Simulation summary

## triclinic Ca9In4N in P-1, N_i[0], 28-atom simulation cell
r2SCAN results
density of states within about 0.4 eV of the Fermi energy: 0.559 states/eV per atom

## orthorhombic Zr2Ta2MoC5 in Imm2, Se_C (site 2 of 5), on 1 of 15 sublattice sites
PBEsol results
remark: doubtful: it relaxed to a cell whose proportions differ from the given one's by over 8%
density of states within about 0.4 eV of the Fermi energy: 0.353 states/eV per atom

## tetragonal CaY2SnN in P4/mmm, Ca_Y[0], 30-atom simulation cell
TM results
density of states within about 0.4 eV of the Fermi energy: 0.380 states/eV per atom

## tetragonal Ir5Rh4Co in P4/mmm, Ag_Ir (site 2 of 3), x_Ag = 20%
PBEsol results
density of states within about 0.4 eV of the Fermi energy: 1.161 states/eV per atom
degree of spin polarisation around EF: -4.76 %
net spin magnetization integrated over the cell: 1.522 Bohr magnetons
largest local magnetic moment (spin contribution): 1.421 Bohr magnetons

## orthorhombic ordered Sn0.2Ge0.8 in Imma, Sb_Sn, on 1 of 6 sublattice sites
r2SCAN results
density of states within about 0.4 eV of the Fermi energy: 0.194 states/eV per atom

## CrB-type scandium monosilicide
MS0 results
density of states within about 0.4 eV of the Fermi energy: 0.477 states/eV per atom

## monoclinic TiSn2TaS8 in P2/m
r²SCAN+D3(BJ) results
remark: doubtful
density of states within about 0.4 eV of the Fermi energy: 0.251 states/eV per atom

## tetragonal NiCu3 in P4/mmm, O_i[0], 32-atom simulation cell
LDA results
density of states within about 0.4 eV of the Fermi energy: 0.720 states/eV per atom

## Nb4NiInC2 in P-6m2, neutral O interstitial, 32-atom cell
r²SCAN+rVV10 results
density of states within about 0.4 eV of the Fermi energy: 0.478 states/eV per atom

## orthorhombic pentaniobium trisilicide (Nb5Si3) in Fmmm, vanadium-on-niobium substitution (4-fold site), on 1 of 20 sublattice sites
HSE06 results
density of states within about 0.4 eV of the Fermi energy: 0.331 states/eV per atom

## rhombohedral HfTa2MoC3 in R3m, Nb_Ta (site 1 of 2), on 1 of 8 sublattice sites
r2SCAN results
density of states within about 0.4 eV of the Fermi energy: 0.271 states/eV per atom

## tetragonal FeRhCu2 in I-4m2, Zn_Fe, on 1 of 8 sublattice sites
PBEsol results
density of states within about 0.4 eV of the Fermi energy: 0.656 states/eV per atom
degree of spin polarisation around EF: -25.74 %
net spin magnetization integrated over the cell: 24.83 Bohr magnetons
largest local magnetic moment (spin contribution): 2.939 Bohr magnetons

## Pt8In15Fe in F-43m
HSE06 results
density of states within about 0.4 eV of the Fermi energy: 0.384 states/eV per atom
degree of spin polarisation around EF: -11.71 %
largest local magnetic moment (spin contribution): 3.706 Bohr magnetons

## orthorhombic Mo3ReS4Se4 in Pmm2, V_Se[0] (next to 1 Mo and 2 Re), 24-atom simulation cell
HISS results
remark: doubtful: the average over energy may be far from the value at the Fermi level itself, and can even change the other way
density of states within about 0.4 eV of the Fermi energy: 0.057 states/eV per atom

## Sr6RhGa2 in P31m
v2-sregTM results
density of states within about 0.4 eV of the Fermi energy: 0.756 states/eV per atom

## tetragonal Sr2MgAu4Si3 in P-4m2
r²SCAN+rVV10 results
density of states within about 0.4 eV of the Fermi energy: 0.363 states/eV per atom

## tetragonal Pd3PtZnCd in I4/mmm
WC results
density of states within about 0.4 eV of the Fermi energy: 0.721 states/eV per atom

## monoclinic TaMoS3Se in Cm
rev-vdW-DF2 results
density of states within about 0.4 eV of the Fermi energy: 0.387 states/eV per atom

## monoclinic Cu3InO6 in C2/m, Au_Cu (4-fold site), on 1 of 9 sublattice sites
r2SCAN results
density of states within about 0.4 eV of the Fermi energy: 0.188 states/eV per atom
degree of spin polarisation around EF: -18.90 %
largest local magnetic moment (spin contribution): 0.971 Bohr magnetons

## monoclinic Ta4Ti2SnPb in C2
PBEsol results
density of states within about 0.4 eV of the Fermi energy: 1.132 states/eV per atom
ΔH_mix relative to Ti6SnPb (F4132) and Ta6SnPb (F4132): 12.92 meV/atom

## monoclinic HfTiMo2N2 in Pm, Mo_Ti[0], 24-atom simulation cell
r2SCAN results
remark: doubtful: the average over energy may be far from the value at the Fermi level itself, and can even change the other way
density of states within about 0.4 eV of the Fermi energy: 0.469 states/eV per atom

## tetragonal CaCu2AlS4 in I-42m
vdW-DF3-opt2 results
density of states within about 0.4 eV of the Fermi energy: 0.364 states/eV per atom

## rhombohedral Ca4MgIn3 in R-3m
mBEEF results
density of states within about 0.4 eV of the Fermi energy: 0.488 states/eV per atom

## monoclinic Ag2GaS3 in Cc, As_S (site 3 of 3), on 1 of 24 sublattice sites
r²SCAN+D4 results
density of states within about 0.4 eV of the Fermi energy: 0.512 states/eV per atom